Calculated properties

gaseous GeCl2(thf) (name: dichloro(tetrahydrofuran)germanium) was studied in ωB97M-V without VV10//ωB97X-D3(BJ) (remark: not checked against measurements), where its mean static electronic polarizability volume α′ equals 16.7 Å³.
gaseous SiCpMe2 (name: (cyclopentadienyl)dimethylsilicon) was studied in ωB97M-V without VV10//ωB97X-D3(BJ) (remark: not checked against measurements), where its mean static electronic polarizability volume α′ equals 17.0 Å³.